First-principles data

zinc-blende Ge₀.₅Si₀.₅, As atom occupying a Si lattice site (AsSi), optimal growth conditions for doping, As at -0.24 eV and Si at 0 eV on a chemical-potential scale where the pure elements are 0 by r²SCAN with HSE06 band edges (remark: not checked against measurements) -> formation energy with Fermi level at valence band top (charge +1) 0.03 eV, formation energy with Fermi level in mid gap 0.58 eV
the aqueous cleavage of the Ge-O bond of GeH3-OH by HCl, 3 further explicit waters, etchant at 1 mol/L, its parts already together, associative path by ωB97M-V/C-PCM//B3LYP-D4 (remark: this method missed its lab check) -> Gibbs energy barrier at 25 °C (largest rise from the reactants or any minimum reached first) 22.7 kJ/mol, log10 of the Eyring rate per bond in s⁻¹ (25 °C, 1 mol/L of preassociated etchant) 8.8
(La, Y)-codoped HfO₂ in the antipolar Pbca structure (6.25% and 6.25% cation substitution, respectively, with compensating vacancies at 3.12% of O sites), no applied stress, one SQS realization with cell contents Hf₂₈La₂Y₂O₆₂ by r²SCAN+rVV10 -> volume per cation site 34.09 Å³
amorphous phase of In-Ga-Zn-O with 4:1:1 cation stoichiometry, O atom (bonded to 4 In at 2.16 to 2.28 Å), no defects, quench #2 by r2SCAN meta-GGA (remark: such values missed their lab check; a learned potential made the glass) -> quadrupole coupling C_Q of ¹⁷O 2.68 MHz, field-gradient asymmetry η 0.71
SiFN(CH₃)₂(ads) → SiN(CH₃)₂(ads) + F(ads) on Si-terminated IrSi(011) (axes b < a < c) by RPBE//rev-vdW-DF2 (remark: not checked against measurements) -> reaction energy (each species adsorbed separately) 0.45 eV
the reactant complex of the gas-phase protolysis MoO2Br2 + N2H4 → MoO2(NH2NH)Br + HBr, singlet by ωB97X-D3(BJ) -> Mo-Br distance (bond that the reaction breaks) 2.49 Å, Mo-Br Mayer bond order (bond that the reaction breaks) 0.92, H-N distance (bond that the reaction breaks) 1.02 Å, H-N Mayer bond order (bond that the reaction breaks) 0.95, Mo-N distance (bond that the reaction forms) 2.26 Å, Mo-N Mayer bond order (bond that the reaction forms) 0.53
amorphous In-Ga-Zn oxide (In:Ga:Zn = 1:1:4), In atom (neighbours O at 2.08, 2.10, 2.14, 2.18 and 2.41 Å; nearest metal Zn at 3.23 Å; 2.12 Å from the defect) at an O vacancy (charge +2; the missing O was bonded to 1 In, 1 Ga and 1 Zn; nearest metals Ga at 1.9 Å, In at 2.1 Å, Zn at 2.3 Å, Zn at 3.2 Å and Zn at 3.3 Å) by LAK on r²SCAN geometries (remark: such values missed their lab check, which had only other elements; a learned potential made the glass; includes a lasting rearrangement of the glass) -> quadrupole coupling C_Q of ¹¹⁵In -185 MHz, field-gradient asymmetry η 0.66
beta-Ga₂O₃ [C2/m], C-H pair (C_O–Hᵢ), lowest-energy configuration for each charge state by HSE06 hybrid DFT (remark: not checked against measurements) -> lowest principal value of the elastic dipole (positive if it expands the crystal) (charge -1, Fermi level at the valence band top) 8.5 eV, middle principal value of the elastic dipole (positive if it expands the crystal) (charge -1, Fermi level at the valence band top) 9.1 eV, highest principal value of the elastic dipole (positive if it expands the crystal) (charge -1, Fermi level at the valence band top) 11.0 eV
gas-phase dissociative electron attachment e⁻ + Me2SO → CH3S(O)CH2 + H⁻, parent molecule: dimethyl sulfoxide by B2GP-PLYP-D3(BJ)//ωB97X-D3(BJ) (remark: not checked against measurements) -> thermochemical threshold energy at 0 K 3.74 eV
rearranged hexagonal La₂O₃(0001) surface, hydroxylated with OH groups, with 5.0 Cl/nm² substituted one-for-one for OH, removal of one surface atom as LaCl3(g), 1.20 nm² surface cell by HSE06//r²SCAN+rVV10 (remark: not checked against measurements; a rebuilt layer, which a real surface needn't reach; an upper bound) -> removal energy (at the easiest site found, with any ligands taken from the surface) 5.56 eV
the reaction CCHCHCHC* + O* → CCHCHCC* + OH* on Mo(110) by rev-vdW-DF2 (remark: this method missed its lab check) -> activation barrier from the separately adsorbed reactants 1.69 eV
fully strained (unrelaxed in-plane) epitaxial Pt layer on Nb(100) by r²SCAN+rVV10 (remark: this method missed its lab check on wetting) -> energy per atom to add monolayer 1 from the unstrained bulk metal (negative if it wets) -1.56 eV, energy per atom to add monolayer 2 from the unstrained bulk metal -0.01 eV, energy per atom to add monolayer 3 from the unstrained bulk metal 0.32 eV, change in surface energy from the first monolayer, against the bulk metal -2.30 J/m², binding energy per atom of the first monolayer against free atoms (positive if bound) 7.67 eV, energy per atom to bury the first monolayer under the substrate's top layer 0.85 eV